formula  case  method  remark  result
bare Pt(111) surface  reaction MoCl5 → MoCl5* (between the inhibitors) at a full inhibitor layer of trimethoxy(propyl)silane (bound by Si(nPr)(OMe)3 → SiC6H15O3* + ½ H2; 1.8 per nm²), 1.67 nm² surface unit cell  rev-vdW-DF2//r²SCAN+rVV10  not checked against measurements; the inhibitors move aside, over an unknown barrier; the top may be a constrained point on the way into the layer  ΔETS (vs. separated reactants) -0.73 eV
ZnO (P63mc) with Hf on 6.25% of the Zn sites (2.6×10²¹ cm⁻³)  periodic array of neutral dopants, at the undoped r2SCAN lattice, no spin-orbit coupling  LAK on r²SCAN geometries  the same calculation in HSE06 missed its lab check  c-axis optical effective mass of the undoped host at the same electron density in the rigid-band approximation 0.669 m_e; optical effective mass normal to c of the undoped host at the same electron density in the rigid-band approximation 0.711 m_e
amorphous TiO2 film surface with an areal OH density of 4.1/nm²  reaction Ru(tmm)(CO)3 → Ru(tmm)(CO)2* + CO (Ru(tmm)(CO)3 = tricarbonyl(trimethylenemethane)ruthenium) at a full inhibitor layer of acetic acid (bound by AcOH + OH* → C2H3O2* + H2O; 4.1 per nm²), surface cell area 1.46 nm², p = 10 Pa  transition-state theory on ωB97M-V//r²SCAN+rVV10  not checked against measurements; an unconfirmed saddle; its electronic state is in doubt; one patch of a glass that a learned potential made; with estimated vibrations  activation energy for reaction out of the adsorbed state from the Arrhenius equation at 250 °C 1.71 eV; log10 k_fwd (k_fwd in s⁻¹, adsorbed reactant) at 250 °C -3.7; log10 of the rate constant of the reverse reaction in s⁻¹ at 250 °C 8.7; log10 of the reaction probability at 250 °C -14.2
oxidation of the Si–H bond in the silicon cluster model Si(SiH3)2(OH)–H by peracetic acid in water  3 more waters included explicitly, 1 mol dm⁻³ etchant, oxidation proceeds stepwise  PBE0-D3(BJ)/SMD//B3LYP-D4  this method missed its lab check  effective activation Gibbs energy at 25 °C (maximum rise above the lowest preceding minimum, reactants included) 82.3 kJ mol⁻¹; log10(k_Eyring/s⁻¹) per bond at 25 °C with 1 mol/L etchant -1.6
β-Si3N4  (O_N + O_N) complex, ground-state structure at each charge state q  r2SCAN meta-GGA  the pair may not be bound; its two charges lie on unlike sites or axes; not checked against measurements  charge-state transition level (0/2+) referenced to the VBM 2.49 eV; linear pressure coefficient of ε(+2/0) − E_VBM 29 meV/GPa; d[EC − ε(+2/0)]/dP -15 meV/GPa
short-circuited TiN(111)/wz-Al0.67Sc0.33N(0001)/TiN(111) heterostructure with each electrode terminated by its Ti plane  8 cation planes thick, ordered alloy with zigzag chains of the rarer cation, rock-salt TiN strained to fit the film, abrupt single-domain model, with 1 N added for each outermost cation at its top interface, polarized toward the top interface  RPBE on r²SCAN+rVV10 geometries  not checked against measurements; the electrode is strained by up to 5.6%  normal component of the electric field within the film (negative if directed against the polarisation) 7.3 MV/cm
*CH2NH2 → *CH2NH + *H on NiSi2(111) (Si-terminated)  -  harmonic transition-state theory on rev-vdW-DF2  this method missed its lab check on barriers  log10 of the forward rate coefficient in s⁻¹ at 200 °C 2.9; log10 of the forward rate coefficient in s⁻¹ at 300 °C 4.5; log10 of the forward rate coefficient in s⁻¹ at 400 °C 5.5; lg(k_rev/s⁻¹) at 300 °C, site-normalised, unit coverages 5.3
amorphous HfO2 film on amorphous InGa3Zn2O8  In atom (bonded to 5 O at 2.06 to 2.22 Å; 2.2 Å from the defect's centre; 1.0 Å into the amorphous InGa3Zn2O8 from the interface) at an O vacancy (charge +2; 2.5 Å into the amorphous InGa3Zn2O8 from the interface) in a stack  HSE06 ΔSCF  atoms' shifts narrowly missed their lab check; one small model of the interface; includes a wider rearrangement of the stack  ΔEB(In 3d) relative to the same atom in the defect-free system 0.88 eV
am-SiO2 with a surface OH concentration of 4.1 per nm²  C atom (bonded to 3 H and In; C-In 2.16 Å) of intact adsorbed InMe3, at a coverage of 0.69/nm²  PBEsol ΔSCF on r²SCAN+rVV10 geometries  its lab check passed, but had no case like this; one small patch, and a learned potential made the glass; the surface is metastable, as it has a lower form  EB(C 1s) (adsorbate-free surface E_vac = 0, calibrated to one experimental line) 288.74 eV
Te substituting for Cu at the Σ5 (210)[001] symmetric tilt grain boundary in fcc Cu  one Te atom per 0.14 nm² of boundary, pulled along its normal at 0 K with the lateral lattice held, 30-site bicrystal 3.6 Å across at its narrowest with boundaries 12 Å apart  r2SCAN meta-GGA  not checked against measurements; the boundary with Te gave way in part first, so it may depend much on the loading steps  gain in theoretical tensile strength over the clean boundary (negative if weakened) -51.1 %
clean TiN(100)  C atom (bonded to 3 H and Al; one of 2 alike) of intact adsorbed AlMe2(OiPr), at a coverage of 0.86/nm²  PBEsol ΔSCF on r²SCAN+rVV10 geometries  its lab check passed, but had no case like this; the hole is probably overscreened in this small cell  binding energy Eb of the carbon 1s level with respect to the Fermi energy after calibration to one experimental line 284.54 eV
AlN(0001), with NH2 on three in four of the top Al atoms and NH3 on the rest  band of the rock of NH3 bonded to Al (6 modes per cell), 1.0 nm² cell  r²SCAN+rVV10  the slab has an unscreened polarization field  harmonic wavenumber of the lowest mode in the band 870 cm-1; highest harmonic frequency in the band 935 cm-1